With PBEsol on HSE06 geometries, we obtain for substitutional N on the O site adjacent to substitutional Mg on the Zr site in baddeleyite (zirconia) (charge +2, spin 1/2, on the O site with 3 Zr at a mean 2.09 Å, about C1 symmetry, nucleus: Zr with 6 O at 2.00 to 2.30 Å and 1 N at 2.63 Å, 2.63 Å from the atom with the most spin) (remark: the isotropic part lacks core polarization) a ⁹¹Zr anisotropic hyperfine coupling constant b (A∥ = a + 2b) of -3.28 MHz. Calculations on a H interstitial defect adjacent to substitutional Ti on the Hf site in ordered Hf$_{0.5}$Zr$_{0.5}$O$_2$ (Pc, no. 7) (polar orthorhombic phase, Hf and Zr in alternate (001) planes, charge -2, spin 1/2, about C1 symmetry, nucleus: Zr with 7 O at 2.05 to 2.25 Å, 3.42 Å from the atom with the most spin) with r²SCAN on HSE06 geometries (remark: hardly checked against measurements for such a metal; the isotropic part lacks core polarization; in a test radical the isotropic part was over 25% off the all-electron value) yield a ⁹¹Zr anisotropic hyperfine coupling constant b (A∥ = a + 2b) of 0.18 MHz.